First-principles data

NbMoSe$_{4}$ in P-6m2, No. 187 / rev-vdW-DF2 / lattice constant a: 3.386 angstrom / length of lattice vector c: 12.67 angstrom
CdHgZnTe$_{3}$ in P3m1, No. 156, substitutional aluminum impurity at the cadmium site, sublattice concentration 1/4 / r2SCAN meta-GGA / lattice constant a: 4.523 angstrom / length of lattice vector c: 11.16 angstrom / avg. dopant–NN distance (4 neighbors): 2.663 angstrom / ΔV$_{atom}$/V$_{atom}$: -0.282 %